compound & space group & case & method & remark & result \\
\hline
Ti$_{6}$RuCu$_{5}$ & Cmm2 & (010) facet, 19.6 Å slab & PBEsol & - & work function Φ 4.27 eV \\
AgAu$_{3}$In$_{8}$ & P422 & - & PBEsol & - & K$_{0}$ 75 GPa \\
SrCa$_{8}$Bi$_{6}$ & R$\bar{3}$ & - & PBEsol & without LO-TO splitting & highest Γ-point phonon frequency 194 cm^-1 \\
ScAuO3 & Cmmm & neutral Sc-on-Au antisite (site 1 of 2), 30-atom cell & r2SCAN & - & calculated largest energy gap near the Fermi level 1.670 eV; calculated energy gap between occupied and unoccupied states 1.670 eV \\
Cr2B & I4/mcm & Fe substituting for Cr, 1 in 16 & r2SCAN & - & average DOS within approximately ±0.4 eV of the Fermi level 0.751 states/eV per atom \\
RuO3 & P6322 & P substituting for O, 1 in 18 & PBEsol+DMFT & - & max. long-lived d moment (PM state) 0.276 Bohr magnetons; maximum instantaneous local moment of a d shell 1.704 Bohr magnetons \\
Co3PdNi6 & P21/m & Fe substituting for Pd, 1 in 4 & MACE-MPA-0 (machine-learned potential) & - & substitution energy -0.28 eV \\
K$_{3}$ScTa$_{2}$O$_{9}$ & P$\bar{3}$m1 & neutral point defect V$_{Ta}$, relative to the pure elements, supercell of 30 atoms & HSE06 & doubtful: it includes the strain energy of another functional's geometry & defect formation enthalpy ΔH$_{f}$ 17.86 eV \\
Zn3V2O8 & Cmce & Cu substituting for V, 1 in 4 & r2SCAN & - & cell parameter a 6.061 angstrom; b 11.54 angstrom; lattice parameter c 8.287 angstrom; average of the 4 shortest interatomic distances from the doping site 1.835 angstrom; relative change in volume per atom 0.681 % \\
Pt4ZnCd2Al & Fmm2 & - & LDA & - & calculated E$_{g}$ 0.00 eV \\
YTiSi$_{2}$O$_{7}$ & C2 & point defect H$_{O}$ (site 2 of 4), 14.3% H doping & PBEsol & - & total spin moment per cell 2 Bohr magnetons; largest on-site spin moment 1.170 Bohr magnetons \\
In$_{4}$AlAs$_{3}$Sb$_{2}$ & R3m & (11$\bar{2}$0) facet, 6.5 Å slab & optPBE-vdW & - & IP 5.05 eV \\
Ba$_{4}$Sr$_{2}$Ca$_{3}$ & C2/m & (010) facet, 7.0 Å slab & r2SCAN & - & surface energy per unit area 0.38 J/m² \\
chromia & Immm & (010) facet, 5.8 Å slab & MACE-MPA-0 (machine-learned potential) & not the ground state & surface energy per unit area 1.29 J/m² \\
Ca$_{2}$IrInN & P4/mmm & point defect Ge$_{In}$, 1 in every 6 substituted & HSE06 & - & average DOS within approximately ±0.4 eV of the Fermi level 0.402 states/eV per atom \\
Y$_{3}$Al$_{3}$In$_{2}$N$_{8}$ & P2/m & - & MACE-MPA-0 (machine-learned potential) & - & volume 12.4 Å^3/atom \\
Li2Ba2PSb & P-6m2 & (11-20) surface, 9.4 Å film & r2SCAN & - & surface energy per unit area 0.66 J/m² \\
La$_{3}$Ti$_{4}$O$_{12}$ & Amm2 & neutral point defect Ti$_{La}$ (site 2 of 3), simulation box of 38 atoms & r2SCAN+D3(BJ) & - & average DOS within approximately ±0.4 eV of the Fermi level 0.341 states/eV per atom \\
PtPdSi & Pnma & - & HSE06 & - & average DOS within approximately ±0.4 eV of the Fermi level 0.144 states/eV per atom \\
CaAuZn2 & - & (010) film, about 10 Å thick (on the ordered crystal's own axes), with Li for the outermost Ca & PBEsol & - & calculated E$_{g}$ 0.00 eV \\
Ti$_{2}$Ru$_{3}$IrAl$_{2}$ & P4/mmm & neutral point defect Ru$_{Ti}$, simulation box of 32 atoms & PBEsol & - & average DOS within approximately ±0.4 eV of the Fermi level 0.388 states/eV per atom \\
Hg$_{2}$ZnSe$_{3}$ & P3m1 & point defect P$_{Se}$ (next to 4 Hg), 1 in every 12 substituted & r2SCAN & - & substitution energy 1.22 eV \\
WSn3S5Se3 & Cm & - & HISS & - & average DOS within approximately ±0.4 eV of the Fermi level 0.307 states/eV per atom \\
V$_{4}$AuCuC$_{2}$ & P$\bar{6}$m2 & point defect Zn$_{Cu}$, 1 in every 4 substituted & HSE06 & - & average DOS within approximately ±0.4 eV of the Fermi level 0.465 states/eV per atom \\
scheelite-type BaWO4 & I41/a & (001) surface, 6.3 Å film & PBEsol & - & IP 6.78 eV \\
InGeS3 & - & sheet & HISS & - & IP 6.43 eV \\
Sr$_{4}$RuGaO$_{8}$ & Cmmm & neutral point defect Sr$_{i}$, relative to the pure elements, supercell of 28 atoms & r2SCAN & not the ground state; doubtful & defect formation enthalpy ΔH$_{f}$ 1.50 eV \\
Hf$_{2}$TiN$_{2}$ & C2/m & - & HSE06 & doubtful: it includes the strain energy of another functional's geometry & E$_{form}$ -1.54 eV per atom \\
BiSbSe$_{3}$ & Pmn2$_{1}$ & nanosheet, number of layers: 3 & r2SCAN+D4 & - & conduction-band effective mass 0.25 mₑ \\
Pd$_{12}$Sn$_{3}$Bi & P4/mmm & neutral point defect Bi$_{Sn}$ (site 1 of 2), simulation box of 32 atoms & PBEsol & - & average DOS within approximately ±0.4 eV of the Fermi level 0.366 states/eV per atom \\
cubic barium zirconate & - & point defect Ir$_{Zr}$, 1 in every 8 substituted & LDA & - & total spin moment per cell 0.998 Bohr magnetons; largest on-site spin moment 0.582 Bohr magnetons \\
Ca$_{2}$Cu & Pnma & - & PET-OMat-S (machine-learned potential) & - & E$_{form}$ -0.12 eV per atom \\